Simulation summary

With r²SCAN, we obtain for MnSn2 [I4/mcm] an interband ε2 (3 eV) of 19 and an interband ε2 (5 eV) of 6.8.
Calculations on Ta<sub>4</sub>GaAlB<sub>2</sub> [#187] with r²SCAN yield a states at the Fermi level per eV per atom of its element (Ta 5d) of 0.35, a states at the Fermi level per eV per atom of its element (Ga 4s) of 0.007, a states at the Fermi level per eV per atom of its element (Ga 4p) of 0.12, a states at the Fermi level per eV per atom of its element (Al 3p) of 0.088 and a states at the Fermi level per eV per atom of its element (B 2p) of 0.024.